Computed values

reaction [Pd(OH)5(H2O)]⁻(aq) ⇌ [Pd(OH)6]²⁻(aq) + H⁺(aq) by PBE0-D3(BJ)/SMD//B3LYP-D4 with no outer waters and a literature proton hydration energy (remark: the same calculation in ωB97M-V/SMD missed its lab check; the method's mean absolute error on like measurements is 4.1 log units) => pK_a at 25 °C 11.1
gas-phase reaction WOF4(py) → WOF4 + pyridine, py: pyridine by a collision-limit estimate on ωB97M-V//PBE0-D3(BJ) (remark: not checked against measurements) => upper limit of log10 k∞ (k∞ in s⁻¹) at 200 °C 5.9, upper limit of log10 k∞ (k∞ in s⁻¹) at 300 °C 8.1, upper limit of log10 k∞ (k∞ in s⁻¹) at 400 °C 9.6
OH/H2O-terminated AlN(0001) (3:1 ratio, all surface Al atoms capped), band of the O-H stretch of hydrogen-bonded OH2 bonded to Al (the 4th highest in wavenumber of 6 such; one mode per cell), cell area 1.0 nm² by rev-vdW-DF2 (remark: the slab has an unscreened polarization field) => harm. freq. 2644 cm-1
adsorbed Co cluster of size n = 4 on Ta(110), most stable structure located, not reacted with the substrate by r2SCAN+rVV10 (remark: this method missed its lab check; the reference is hcp Co, though this method puts fcc lower) => formation energy per metal atom (reference: bulk metal) 0.20 eV
CH3CH(CH2)CH3 on Al/Sc-terminated Al3Sc(111) with 13.8 preadsorbed Al atoms/nm², surface cell area 1.16 nm² by rev-vdW-DF2 => minimum adsorbate–surface C–Al distance 2.04 Å, longest carbon-carbon bond length in the adsorbate 1.54 Å
amorphous HfO2 surface with an OH density of 6.7 nm⁻², reaction O-H* + Ru(EtCp)2 → O-Ru(EtCp)* + EtCpH (Ru(EtCp)2 = bis(ethylcyclopentadienyl)ruthenium) at a full inhibitor layer of ethanol (bound by EtOH + OH* → C2H5O* + H2O; 5.9 per nm²), less one molecule per cell,, 1.19 nm² supercell by rev-vdW-DF2//r2SCAN+rVV10 (remark: not checked against measurements; one patch of a glass that a learned potential made) => ΔE, separated reactants → adsorbed products 1.87 eV, overall reaction energy, separated reactants to separated products 2.59 eV
amorphous HfO2 between TiN(001) electrodes with 5.2 more O per nm², N atom (bonded to 5 Ti at 2.06 to 2.10 Å; 3.0 Å from the defect's centre; 4.3 Å into the electrode from the electrode's outer plane) at an N vacancy (4.3 Å into the electrode from the electrode's outer plane) in a stack by PBEsol ΔSCF on r2SCAN geometries (remark: atoms' shifts narrowly missed their lab check; one small model of the interface; the stack has a lower, rebuilt form; includes a wider rearrangement of the stack) => Fermi-level-referenced N 1s binding energy (calibrated with one measured line) 396.88 eV, N 1s core-level shift (CLS) referenced to the mean binding energy within the electrode in the absence of the defect -0.62 eV, N 1s initial-state shift with respect to the average binding energy in the electrode interior of the defect-free stack -0.52 eV, N 1s BE shift due to core-hole screening, relative to the mean line inside the electrode with the defect absent -0.10 eV
bare Si(100) in the p(2×2) buckled-dimer reconstruction, C atom (bonded to H, 2 C and Hf; one of 5 alike) of intact adsorbed HfCp(NMe2)3, surface coverage 0.85 nm⁻² by PBEsol ΔSCF on r2SCAN+rVV10 geometries (remark: not checked against measurements; partly dissociated, with a bond stretched by over 18%; less sure, as electrons probably drifted into a level that the hole pulls down) => carbon 1s core-electron binding energy shift (ΔCEBE) relative to C bonded to H, 2 C and Hf in tris(dimethylamino)cyclopentadienyl hafnium vapor 0.35 eV